Calculated properties

| Crystal | Symmetry | Case | Functional | Remark | Highest zone-center phonon frequency [cm⁻¹] |
|---|---|---|---|---|---|
| monoclinic CaSnC4N4S4 | C2, No. 5 | - | DFT (PBEsol) | without LO-TO splitting | 2022 |
| Be2Sn2PAs3 | C2 | - | PET-OMAD-S (machine-learned potential) | without LO-TO splitting | 563 |
| Sr3CuAg2As3 | R32 | -3% biaxial strain in the (10-10) plane, other dimensions held | r2SCAN meta-GGA | without LO-TO splitting | 241 |
| rhombohedral WRu3Si4 | R3, No. 146 | at the lattice parameters of WRu3Ge4 | r2SCAN meta-GGA | without LO-TO splitting | 395 |